With PBEsol, we obtain for O_Ge in diamond-cubic germanium [Fd-3m, No. 227] (q = -2, off-site relaxation to a geometry resembling O_i + neighboring vacancy) (remark: rough, as its electronic state depends on the k-points; rough, as it relaxed to another structure than r2SCAN's; that move may be an artifact of one k-point; rough, as its distortion may be an artifact of one k-point) a minimum oxygen–germanium separation within the combined coordination environment of O and its starting site of 1.86 Å, a 2nd shortest O–Ge distance, counting neighbors of O and of its unrelaxed position of 1.88 Å, an O–Ge distance for the 3rd nearest Ge atom among the neighbors of O and of its initial site of 2.79 Å, a distance r(O–Ge) to the 4th–5th closest Ge (counting the neighbours of O and those of its starting position) of 2.97 Å and a 6th shortest O···Ge contact distance among Ge atoms adjacent to O or to its initial position of 3.24 Å.